Formula; Symmetry; System; Theory; Result
monoclinic OsTa5(310); C2/m, #12; -; r²SCAN; workfunction 4.73 eV
hexagonal AlZnNi3Ca; P-6m2, #187; -; r²SCAN; V/N 14.7 Å³ per atom
Ag2GeS3; Cmc21; V on Ge's site; r²SCAN, against HSE06's band edges; "donor ionization energy 1.17 eV; acceptor energy level EA measured from the top of the valence band 1.37 eV; energy separation between the deepest defect level and the nearest band edge 0.46 eV; photon energy ħω_max at the maximum of the defect emission band 0.95 eV; classical carrier capture barrier ΔEb 1.04 eV"
monoclinic Ti4CO5; C2/m, #12; neutral oxygen vacancy (V_{O}), under oxygen-rich conditions; r²SCAN; ΔEf 5.45 eV